Calculated properties

[LAK on r2SCAN geometries] amorphous In-Zn-O with In:Zn = 1:3, In atom (bonded to 6 O at 2.08 to 2.34 Å), defect-free, quenched sample 5 (remark: such values missed their lab check, which had only other elements; a learned potential made the glass): nuclear quadrupole interaction constant C_Q(¹¹⁵In) = -219 MHz
[optB88-vdW//rev-vdW-DF2] the reaction CH3OH* → CH2OH* + H* on Mo(321) precovered with 1.2 PhEt per nm², 1.67 nm² cell, PhEt: ethylbenzene (remark: the same calculation in rev-vdW-DF2 missed its lab check on clean surfaces' barriers): activation energy from the adsorbed reactant = 0.72 eV, reverse activation energy relative to the separately adsorbed products = 1.34 eV
[CCSD(T)//ωB97X-D3(BJ)] gas-phase dissociative ionization e⁻ + GeH3(NEt2) → GeH3⁺ + NEt2 + 2 e⁻ (remark: not checked against measurements): thermodynamic threshold (T = 0 K) = 11.01 eV
[r2SCAN+rVV10] SiO2(101) (α-cristobalite, 4.9 single silanols/nm²), band of the O-H stretch of hydrogen-bonded OH bonded to Si (one mode per cell) at the reacting site after the step O-Ru(C5H5)* + H2O → O-Ru(OH)* + CpH (earlier: RuCp2 binds at O-H and loses Cp as CpH), 1.6 nm² cell (remark: such values missed their lab check in r2SCAN+rVV10; the product may have lower forms; rough for a hydrogen-bonded group): Morse-corrected vibrational frequency = 3019 cm-1
[rev-vdW-DF2] gaseous Gd(thd)3(C7H10N2) (C7H10N2 has SMILES CN(C)c1ccncc1), from the crystal with space group P21, 2 formula units per primitive cell, hypothetical packing copied from the Tb analogue: permanent dipole moment = 7.61 D, average Gd–O bond length = 2.308 Å, average Gd–N bond length = 2.549 Å
[LAK on r2SCAN geometries] am-In2O3, O atom (bonded to 4 In at 2.16 to 2.20 Å), defect-free, quenched sample 6 (remark: such values missed their lab check; a learned potential made the glass): ¹⁷O quadrupolar coupling constant C_Q = 1.10 MHz
[rev-vdW-DF2//r2SCAN+rVV10] a-Al2O3 with 7.2 F/nm², ligand transfer F* + CCl4 → Cl* + CFCl3, which hands Cl to a top Al atom (originally bonded to 2 O and 2 F), 1.11 nm² cell (remark: r2SCAN+rVV10 missed its lab check on barriers; a higher saddle may lie on the way; a lower path may exist; one patch of a glass that a learned potential made; the saddle may be that of another motion; the surface is metastable, as it has a lower form): activation energy from the adsorbed state = 1.21 eV, TS energy relative to separated reactants = 0.71 eV, energy barrier of the back reaction from the adsorbed products = 1.00 eV, overall energy barrier, desorption included (largest energy rise from any state to any later state) = 1.21 eV
[r2SCAN+rVV10] bare Ru(0001) surface, band of the C-H stretch of CH3 bonded to C (the 3rd highest in wavenumber of 3 such; one mode per cell) at the reacting site after the step Cu(acac)2 → Cu(acac)* + acac*, 1.0 nm² cell (remark: not checked against measurements; the product may have lower forms): IIR per cell (E ⊥ surface) = 0.8 km/mol